Computed values

Calculations on Ga-doped Si (8×10¹⁵ cm⁻³) at +0.35% strain with effective-mass theory with HSE06 parameters and dopant level (remark: the next with an even envelope) yield a splitting to the next level of 25.5 meV. With VASP (PBEsol), we obtain for Ge-doped GaAs (1×10¹⁷ cm⁻³) under +0.45% strain (remark: the next with an even envelope) a splitting to the next level of 14.8 meV. Calculations on InP doped with cadmium to 8×10¹⁶ cm⁻³ and strained by +0.6% with VASP (PBEsol) (remark: the next with an even envelope) yield a splitting to the next level of 24.7 meV. With VASP (r2SCAN), we obtain for Mg-doped GaP (1×10¹⁵ cm⁻³) under +0.43% strain (remark: the next with an even envelope) a splitting to the next level of 24.8 meV.